Simulation summary

hybrid DFT (HSE06) run on CsLaNiBr6 (P312, no. 149) finished: highest Ni on-site moment magnitude within atom-centered spheres = 1.67 μ_B
hybrid DFT (HSE06) run on Sr8Co4Fe4O23 (Imm2, no. 44) finished: highest Fe on-site moment magnitude within atom-centered spheres = 3.58 μ_B, highest Co on-site moment magnitude within atom-centered spheres = 2.96 μ_B, highest O on-site moment magnitude within atom-centered spheres = 0.19 μ_B
hybrid DFT (HSE06) run on CrPa(PO4)2 (C2/m, no. 12) finished: highest Cr on-site moment magnitude within atom-centered spheres = 3.19 μ_B, highest Pa on-site moment magnitude within atom-centered spheres = 0.81 μ_B
hybrid DFT (HSE06) run on Pb2VF8 (C2/m, no. 12) finished: highest V on-site moment magnitude within atom-centered spheres = 0.76 μ_B